Calculated properties

Task: estimate the GGA-PBEsol result for a cell of 16 CaO formula units in the NaCl structure with 2 Be substituting for Ca (one SQS supercell relaxed to zero stress, P1̄ symmetry) (remark: not checked against measurements).
Answer: minimum Γ-point optical phonon wavenumber (32-atom cell, without LO/TO splitting) 127 1/cm and highest Γ-point optical phonon frequency (32-atom cell, without LO-TO splitting) 820 1/cm